{"compound": "EtOH adsorbed on bare bixbyite Y2O3(111)", "system": "coverage 0.52 per nm², reacted: split into C2H5O (on Y) and H (on O), 1 O-H bond opened", "method": "r²SCAN+rVV10", "remark": "other products may be lower", "reactive adsorption energy from the gas (negative if exothermic) [eV]": -2.58}
{"compound": "ZrSi2", "space_group": "Cmcm", "system": "Ni on Si's site, the 4c Si site whose nearest neighbor is Si at 2.60 Å", "method": "RPBE + defect scattering theory", "remark": "not checked against measurements; may not be converged with the cell's size", "residual resistivity in the dilute limit (averaged over directions) [μΩ cm per at.%]": 32.9}
{"compound": "gaseous Mo(CO)6", "system": "name: hexacarbonylmolybdenum", "method": "binary-encounter-Bethe (BEB) theory on Hartree-Fock orbitals with an ωB97M-V threshold", "remark": "not checked against measurements; its ionization threshold is unsure; Hartree-Fock's electronic state may differ from DFT's", "total electron-impact ionization cross section at 70 eV [Å²]": 19.8, "total electron-impact ionization cross section at 100 eV [Å²]": 20.2, "total electron-impact ionization cross section at 200 eV [Å²]": 17.3, "total electron-impact ionization cross section at 500 eV [Å²]": 10.7, "total electron-impact ionization cross section at 1000 eV [Å²]": 6.68}
{"compound": "the reaction Ru(CH2CHCH)* → Ru* + CH2CHCH* on Ru(0001)", "method": "r²SCAN+rVV10//rev-vdW-DF2", "remark": "the same calculation in rev-vdW-DF2 missed its lab check", "activation barrier from the adsorbed reactant [eV]": 0.30}
{"compound": "SiClI3/t-MoSi2(112) (Si-terminated)", "method": "r²SCAN+rVV10//rev-vdW-DF2", "remark": "the same calculation in rev-vdW-DF2 missed its lab check on binding energies; an adsorbate has partly split", "harmonic free energy of adsorption at 10 Pa (200 °C) [eV]": -0.62, "harmonic free energy of adsorption at 10 Pa (300 °C) [eV]": -0.37, "harmonic free energy of adsorption at 10 Pa (400 °C) [eV]": -0.12}
{"compound": "gas-phase dissociation tBuNH2 → CH3C(CH2)(CH3)NH2 + H", "system": "parent molecule: tert-butylamine", "method": "CCSD(T)//ωB97X-D3(BJ)", "remark": "not checked against measurements", "bond dissociation energy at 0 K [eV]": 4.32}
{"compound": "TiH(CH3)Cl2* dissociation to Ti(CH3)Cl2* + H* on the (110) face of the γ phase of TiAl, Al-terminated", "method": "rev-vdW-DF2", "remark": "this method missed its lab check", "activation barrier from the adsorbed reactant [eV]": 0.49}
{"compound": "1L α-In2Se3", "system": "at -4% biaxial strain, uniform polarization reversal at fixed lattice, at the transition state", "method": "r²SCAN+rVV10", "remark": "not checked against measurements", "shortest In-Se distance (In with 4 neighbors) [Å]": 2.51, "longest In-Se distance (In with 4 neighbors) [Å]": 2.61, "shortest In-Se distance (In with 6 neighbors) [Å]": 2.61, "longest In-Se distance (In with 6 neighbors) [Å]": 2.96}
{"compound": "c-elemental silicon", "system": "B_Si-Ga_Si associate, charge -1, spin 1/2, about C3v symmetry, nucleus: B with 3 Si at 2.05 Å and 1 Ga at 2.32 Å, part of the defect and with the most spin", "method": "hybrid DFT (HSE06)", "remark": "probably depends on the cell's size; in a test radical the isotropic part was over 25% off the all-electron value", "principal ¹¹B hyperfine value (smallest in size) [MHz]": 3.53, "principal ¹¹B hyperfine value (middle in size) [MHz]": 3.53, "principal ¹¹B hyperfine value (largest in size) [MHz]": 46.6, "core-polarization part of the isotropic ¹¹B hyperfine coupling [MHz]": -19.3}
{"compound": "SiO2 (amorphous, surface OH: 4.1 nm⁻²)", "system": "band of the skeletal bend at Si bonded to C and three O (mixed with the antisymmetric Si-O stretch of O bonded to C and Si; one mode per cell) at the reacting site after the step O-H* + Si(nPr)(OMe)3 → O-Si(nPr)(OMe)2* + MeOH, supercell cross-section 1.5 nm²", "method": "r²SCAN+rVV10", "remark": "not checked against measurements; one small patch, and a learned potential made the glass; the product may have lower forms", "infrared intensity (per cell, field normal to the surface) [km/mol]": 0.2}
{"compound": "the gas-phase reaction AlMe2Cl(thf) → AlMe2Cl + THF", "system": "thf: tetrahydrofuran", "method": "a collision-limit estimate on ωB97M(2)//PBE0-D3(BJ)", "remark": "not checked against measurements", "log10 of an upper bound on the high-pressure rate constant in s⁻¹ (200 °C)": 6.4, "log10 of an upper bound on the high-pressure rate constant in s⁻¹ (300 °C)": 8.5, "log10 of an upper bound on the high-pressure rate constant in s⁻¹ (400 °C)": 10.0}
{"compound": "wurtzite GaN with Li on 4.17% of the cation sites and Si on 8.33% of the cation sites", "system": "stress-free, one quasi-random Ga42Si4Li2N48 cell", "method": "hybrid DFT (HSE06)", "remark": "not checked against measurements", "lattice constant a [Å]": 3.166, "lattice constant c [Å]": 5.138}